Computed values

Within r2SCAN, Li4(OH)3Cl (P2_1/m) is found to have a hydrostatic pressure coefficient of the energy gap of 129 meV/GPa, a calculated bandgap volume deformation potential αV of -2.87 eV, a calculated change in the smallest direct energy gap per unit volumetric strain of -2.87 eV and a hydrostatic bulk modulus of 22.2 GPa.

Within r2SCAN+rVV10, La4AsP2O (Cmcm) is found to have a CIELAB lightness L* of 63, an a* coordinate in CIELAB color space of -2, a b* (CIELAB color) of 1 and a C* (CIELAB color) of 2.

Ca2Pt4Zn3Al (P-4m2) was studied in r2SCAN, where its Pt–Zn nearest-neighbor distance equals 2.48 angstrom, its Pt–Al nearest-neighbor distance equals 2.52 angstrom and its Ca–Zn nearest-neighbor distance equals 3.14 angstrom.

Within r2SCAN+rVV10, ThSnI6 (P-31c) is found to have an average QTAIM charge of Th of 2.23 e, an average QTAIM charge of Sn of 1.02 e and an average QTAIM charge of I of -0.54 e.